Simulation summary

Q: What does N12 give for La3NOS2 (C2/m)?
A: The calculated E_g is 2.05 eV.